Computed values

compound; space group; system; functional; Bader charge on K for defect charge state q = +1 [e]
ordered In₀.₁₂₅Al₀.₈₇₅N; #8; Kᵢ, alloy with ordered site occupancies; DFT-r2SCAN; 0.57